[LAK] BiSbSeTe2 [C2/m], C2/m-ordered, unlike-pair fraction 67% (remark: doubtful: it includes the strain energy of another functional's geometry): total energy minus that of the C2/m configuration in which 56% of pairs are unlike = -0.594 meV per atom
[LDA] S2Se4Sn3 [Cm] (remark: doubtful: it includes the strain energy of another functional's geometry): total energy minus that of the C2/m configuration in which 56% of pairs are unlike = 2.715 meV per atom